Crystal  Symmetry  Case  Theory  Remark  Result
baddeleyite (zirconium oxide)  -  Ge_Zr-Ge_Zr complex, charge -2, atom: Ge with 3 O at 1.93 to 2.03 Å, part of the defect  PBEsol ΔSCF on r2SCAN geometries  such values missed their lab check  Ge 2p BE shift referenced to the germanium-on-zirconium defect with charge 0 -1.89 eV
bixbyite indium sesquioxide  Ia-3, No. 206  Ge_In-Zn_In complex, charge 0, on the In site with 6 O at 2.18 Å and the In site with 6 O at 2.13 to 2.23 Å, atom: Ge with 6 O at 1.88 to 2.00 Å, part of the defect  r2SCAN ΔSCF  such values missed their lab check  Ge 2p BE shift referenced to the germanium-on-indium defect with charge +1 -0.52 eV; Ge 2p initial-state CLS vs. Ge_In (q = +1) -0.52 eV; final-state relaxation contribution to the Ge 2p BE shift (reference: Ge on the In sublattice at charge +1) 0.00 eV
zinc-blende SiGe  -  Ir_Si, an ordered alloy, charge -1, atom: Ge with 3 Si at 2.37 Å and 1 Ir at 2.38 Å, 2.4 Å from the defect  HSE06 ΔSCF on r2SCAN geometries  such values missed their lab check; metastable, as the same atoms form a lower defect; the ground state's spin is unsure; one k-point can split like atoms by about 0.3 eV  ΔBE(Ge 2p) vs. defect-free bulk -0.96 eV
Ge(001)–GeO2 interface  -  Ge atom (bonded to 1 O at 1.80 Å and 3 Ge at 2.42 to 2.44 Å; 1.7 Å into the Ge from the interface) in a stack  r2SCAN ΔSCF on HSE06 geometries  atoms' shifts narrowly missed their lab check; one small model of the interface  Ge 2p BE shift (reference: mean Ge⁰ peak position inside the Ge layer) 0.49 eV